[PET-OMat-S (machine-learned potential)] Au5PtCr2 (#139): volume = 16.9 Å³ per atom
[SevenNet-l3i5 (machine-learned potential)] Pt2Ti2GeSi (#115): shear modulus (Hill average) = 39.71 GPa, Young's modulus (Hill average) = 109.5 GPa, elastic constant C11 = 209.6 GPa, elastic constant C12 = 111.2 GPa, elastic constant C13 = 130.2 GPa, elastic constant C33 = 184.1 GPa
[BEEF-vdW] RhIr2V (#123), biaxially strained by -2% in the (110) plane: density of states within about 0.2 eV of the Fermi level = 0.558 states/eV per atom, mean Fermi velocity = 4.818 10⁵ m/s, energy relative to the unstrained cell = 23.67 meV/atom, mean in-plane stress, positive in tension = -13.79 GPa
[r2SCAN meta-GGA] MnVK2F6 (#225): lowest optical phonon at the zone centre (negative if imaginary) = -42.20 cm⁻¹
[MS-PBEl] Ta2S5 (C2/m) (remark: doubtful: the gap is so narrow that the bands may be crossed or inverted): calculated band gap = 0.10 eV
[HSE06 hybrid DFT] CaH2CdO2Cl2 (#156): formation energy = -1.70 eV per atom
[r2SCAN meta-GGA] Ta3MgB8 (#191): lattice constant a = 3.075 Å, lattice constant c = 13.54 Å, density = 9.785 g/cm³, mean distance to the nearest neighbour = 1.995 Å
[DFT (PBEsol)] Sn2Pd3Ag2 (#160): bulk modulus = 128 GPa
[r2SCAN meta-GGA] ZrSn3S6Se2 (R-3m): volume = 24.7 Å³ per atom
[PBEsol on HSE06 bands + spin-orbit coupling] YLiSe2 (#123): electron mobility at 300 K (mean over directions) = 48.87 cm²/(V s), electron mobility at 300 K (in the basal plane) = 69.25 cm²/(V s), electron mobility at 300 K (along c) = 8.100 cm²/(V s)
[PBEsol+DMFT] Pt4Ni (#12): largest lasting moment of a d shell in the paramagnet = 0.447 μB, largest instantaneous moment of a d shell = 1.057 μB, mass enhancement of the quasiparticles = 1.359
[HSE12s] Zn2Si (#225), biaxially strained by -1% in the (001) plane: density of states within about 0.2 eV of the Fermi level = 0.166 states/eV per atom, mean Fermi velocity = 10.09 10⁵ m/s, energy relative to the unstrained cell = 1.364 meV/atom, mean in-plane stress, positive in tension = -1.257 GPa
[r2SCAN+rVV10] SnHf2 (#139): calculated band gap = 0.00 eV
[DFT (PBEsol)] Cs2Bi2O5 (P1), -1.5% uniaxial strain along [100]: energy relative to the unstrained cell = 1.004 meV/atom, uniaxial stress, positive in tension = -0.871 GPa
[HSE06 hybrid DFT] TaZrBa2O6 (#225): density of states within about 0.2 eV of the Fermi level = 0.174 states/eV per atom
[PET-OMat-S (machine-learned potential)] VAg3Se4 (#215): volume = 30.1 Å³ per atom
[r2SCAN meta-GGA] Zn2Mg2STe3 (#25), uniaxial [100] strain of +3%, laterally clamped: calculated band gap = 1.65 eV
[DFT (PBEsol)] OsRbF6 (#166) (remark: doubtful): hole mass (harmonic mean over directions) = 7.300 m_e
[B3LYP+SOC] CdAu2I4 (#121): calculated smallest direct gap = 1.865 eV
[r2SCAN meta-GGA] BaNaSF (#129): lattice constant a = 4.317 Å, lattice constant c = 9.683 Å, density = 3.889 g/cm³, mean distance to the nearest neighbour = 2.701 Å, shortest distance from Ba to its first shell of neighbours = 2.639 Å, longest distance from Ba to its first shell of neighbours = 2.639 Å
[HSEsol] LiCo5 (#123): magnetic moment = 1.53 μB per atom
[r2SCAN meta-GGA] CdLi2SiS2Te2 (#42): formation energy = -0.85 eV per atom
[r2SCAN meta-GGA] SnGaNaS4 (#82): static dielectric constant = 7.6
[optB88-vdW] In2SrSe4 (#97): formation energy = -0.98 eV per atom